Calculated properties

* LaFe₂AsN (space group Cmcm), +2% biaxial strain in the (100) plane: PBEsol (remark: doubtful) strain energy per atom 9.823 meV/atom
* half-Heusler TiCoAs (space group F-43m), +3% shear strain between [001] and [110]: PBEsol strain energy per atom 4.004 meV/atom, shear stress component 3.018 GPa
* HfSnS₄ (space group P3̄m1), -1.2% biaxial strain in the (0001) plane: PBE+D3(BJ) strain energy per atom 3.292 meV/atom, average of the two in-plane principal stresses (tension taken as positive) -2.022 GPa
* W₂Mo₂SeTe₇ (space group Pm), -1.5% uniaxial strain along [010]: rev-vdW-DF2 strain energy per atom 2.380 meV/atom, σ (uniaxial, tension positive) -2.037 GPa
* molybdenum diselenide (MoSe₂), 2D sheet, +0.5% biaxial strain in its plane: CHGNet 0.3.0 (machine-learned potential) strain energy per atom 0.549 meV/atom, mean in-plane stress (σ_xx + σ_yy)/2 (negative in compression) 0.530 N/m
* GeSi7 (space group R3), -1.5% biaxial strain in the (0001) plane: Tersoff (force field) strain energy per atom 4.212 meV/atom, average of the two in-plane principal stresses (tension taken as positive) -2.440 GPa
* Cu₄SnSiO₈ (space group P2/m), +3% biaxial strain in the (001) plane: PBE strain energy per atom 10.91 meV/atom, average of the two in-plane principal stresses (tension taken as positive) 5.122 GPa
* MgSiN2 (space group P3m1), +0.5% biaxial strain in the (0001) plane: SevenNet-l3i5 (machine-learned potential) strain energy per atom 0.686 meV/atom, average of the two in-plane principal stresses (tension taken as positive) 1.939 GPa
* BaSrMo₂O₆ (space group P4/mmm), -3.6% biaxial strain in the (001) plane, other dimensions held: PET-OMat-S (machine-learned potential) strain energy per atom 41.74 meV/atom, average of the two in-plane principal stresses (tension taken as positive) -14.86 GPa
* Mg₂AsCl (space group R3m), +2.25% uniaxial strain along [0001]: PBE strain energy per atom 0.769 meV/atom, σ (uniaxial, tension positive) 0.406 GPa
* SnGe₂Si₃N₈ (space group Pm), +2.4% biaxial strain in the (001) plane: PET-OMAD-S (machine-learned potential) strain energy per atom 11.01 meV/atom, average of the two in-plane principal stresses (tension taken as positive) 5.287 GPa
* HfMoSi (space group Pnma), +3.38% shear strain between [100] and [010]: MACE-MPA-0 (machine-learned potential) strain energy per atom 8.076 meV/atom, shear stress component 4.609 GPa
* SrCaVO₄ (space group I4mm), +6.75% shear strain between [001] and [110]: MACE-MPA-0 (machine-learned potential) strain energy per atom 11.52 meV/atom, shear stress component 4.228 GPa
* CaMgFeH6 (space group F-43m), -0.75% biaxial strain in the (110) plane: SevenNet-0 (machine-learned potential) strain energy per atom -0.806 meV/atom, average of the two in-plane principal stresses (tension taken as positive) -0.310 GPa
* NbZrO₄ (space group P4̄m2), +2.4% biaxial strain in the (001) plane, other dimensions held: PBE strain energy per atom 22.50 meV/atom, average of the two in-plane principal stresses (tension taken as positive) 12.48 GPa
* Al2Cu (space group I4/mmm), +1% uniaxial strain along [100]: PBE (remark: doubtful) strain energy per atom 0.575 meV/atom
* GeSiCSn (space group P3m1), +2.4% biaxial strain in the (0001) plane, other dimensions held: PBE strain energy per atom 14.73 meV/atom, average of the two in-plane principal stresses (tension taken as positive) 4.875 GPa
* MgCoO₂ (space group Cm), -1% biaxial strain in the (100) plane: MACE-MPA-0 (machine-learned potential) strain energy per atom 1.442 meV/atom, average of the two in-plane principal stresses (tension taken as positive) -1.877 GPa
* rhombohedral antimony triiodide, +3% biaxial strain in the (0001) plane, other dimensions held: PBE+D3 strain energy per atom 9.050 meV/atom, average of the two in-plane principal stresses (tension taken as positive) 1.092 GPa
* In₄P₃As (space group R3̄m), -2.4% biaxial strain in the (10-10) plane, other dimensions held: MACE-MPA-0 (machine-learned potential) strain energy per atom 14.58 meV/atom, average of the two in-plane principal stresses (tension taken as positive) -4.829 GPa
* CaZn₂P₂ (space group P3̄m1), -1.5% biaxial strain in the (11-20) plane: PET-OMAD-S+D3(BJ) (machine-learned potential) strain energy per atom 4.260 meV/atom, average of the two in-plane principal stresses (tension taken as positive) -2.630 GPa
* BaPbZr₂O₆ (space group P4/mmm), +0.5% biaxial strain in the (001) plane: LDA strain energy per atom 0.882 meV/atom, average of the two in-plane principal stresses (tension taken as positive) 1.946 GPa
* ZnP4 (space group P41212), -1.2% uniaxial strain along [100]: MACE-MPA-0 (machine-learned potential) strain energy per atom -0.609 meV/atom, σ (uniaxial, tension positive) -1.039 GPa
* Ga₅AlP₆ (space group P3m1), +1% uniaxial strain along [1-100], other dimensions held: MACE-MPA-0 (machine-learned potential) strain energy per atom 0.894 meV/atom, σ (uniaxial, tension positive) 1.365 GPa